Simulation summary

Task: estimate the B2GP-PLYP-D3(BJ)//ωB97X-D3(BJ) result for gaseous Cu(OH)(iPr-amd)⁺ (triplet, cation of: (N,N'-diisopropylacetamidinato)(hydroxo)copper) (remark: the singlet is spin-contaminated, so the true gap is probably about twice this).
Answer: ΔE_elec(singlet − triplet) 0.11 eV